Computed values

compound, system, theory, remark, result
defect complex V_O + 2 F near the heterointerface of an amorphous SiO2 film on amorphous InGaZnO4, 0.3 Å into the amorphous SiO2 from interface 1, HSE06, one site in one model; a nearby site is lower; a lower state of another sort isn't counted; not checked against measurements, "−ΔE for the capture of 2 free F atoms, with q = +2 before and after capture 5.02 eV; binding energy against dissociation into 2 free F atoms (positive = bound), at E_F = E_V of amorphous InGaZnO4 5.02 eV; energy required to remove 2 F as free atoms, with E_F at the mid-gap of amorphous InGaZnO4 6.84 eV; E_bind(2 F) referenced to free atoms, positive for binding, at E_F = E_C of a-InGaZnO4 9.47 eV"
defect complex V_O + 2 F near the heterointerface of an amorphous Al2O3 film on amorphous InGaZnO4, 1.4 Å into the amorphous Al2O3 from interface 2, r2SCAN, one site in one model; a nearby site is lower; a lower state of another sort isn't counted; a lower structure may be missing; not checked against measurements, "binding energy against dissociation into 2 free F atoms (positive = bound), at E_F = E_V of amorphous InGaZnO4 6.71 eV; energy required to remove 2 F as free atoms, with E_F at the mid-gap of amorphous InGaZnO4 8.22 eV; E_bind(2 F) referenced to free atoms, positive for binding, at E_F = E_C of a-InGaZnO4 9.73 eV"